DFT results

Task: estimate the DFT-PBEsol result for ordered PbHf0.5Ti0.5O3 (Pmm2, orthorhombic).
Answer: mean atomic volume 13.4 Å³ per atom

Q: What does DFT-PBEsol give for LaH2F (P6/mmm, hexagonal)?
A: The mean atomic volume is 17.1 Å³ per atom.